monoclinic C16H12Se2 (space group P2_1/c, monoclinic) / mBEEF (remark: doubtful: the result may have an error that comes from the set-up or the analysis) / CBM effective mass: 7.90 m_0